Simulation summary

formula; symmetry; case; theory; remark; result
PrIrH6; R-3m; -; r²SCAN; 4f levels left out; calculated Eg^dir 3.26 eV
KScPt3; P4mm; (001) facet; r²SCAN+rVV10; -; surface energy σ 0.2 J/m²
K8Sc9Zr18O18N18; P3m1; -; r²SCAN; -; "mass per unit volume 5.18 g cm⁻³; energy above the convex hull of competing phases 33 meV per atom; cohesive energy 6.47 eV atom⁻¹; electronic DOS g(EF) 0.06 per eV per atom"
C40 tantalum digermanide; P6422; -; r²SCAN; -; formation enthalpy -0.2 eV atom⁻¹
CsLiZn12Al2; P-62m; -; r²SCAN+rVV10; -; total magnetic moment per atom 0.0 μB/atom
K3TaTe4; Pnma; -; r²SCAN+rVV10; -; K0 16 GPa
KNH2; P21/m; -; derived from HSE06, and from the study of self-trapping (r²SCAN+rVV10, with the carrier's self-interaction removed), with any spin-orbit correction; -; calculated band gap (including any spin-orbit correction) minus the self-trapped hole level depth 1.91 eV
ordered Cd0.5Zn0.5S; Pna21; -; r²SCAN; -; "elastic shear modulus 24 GPa; tensile modulus 66 GPa"
Sc6Nb2C7; Fm-3m; -; r²SCANh; -; calculated bandgap energy 0.0 eV
Ca4Cu3Ga; Amm2; (001) facet; r²SCAN; -; surface energy σ 0.5 J/m²
ThUO4; P4/mmm; -; r²SCAN; -; K0 204 GPa
CaRu2O6; P-31m; -; r²SCAN+rVV10; -; K0 116 GPa
Lu2Sn2O7; Fd-3m; -; G0W0 with spin-orbit coupling; -; calculated bandgap energy 5.0 eV
Cs12Ag5BiCuV5Te24; F222; -; r²SCAN+rVV10; -; "elastic shear modulus 4 GPa; tensile modulus 12 GPa"
Ca3BeV12O32; Cm; -; HSE; -; V/N 14 Å3/atom
KNOF2; Pnma; -; DD-r²SCANH; -; Eg^dir − Eg (DD-r2SCANH) 0.05 eV